Calculated properties

Q: What does r2SCAN give for Ba₄Sr₅Ca₄ [I4/m]?
A: The theoretical E_g is 0.00 eV.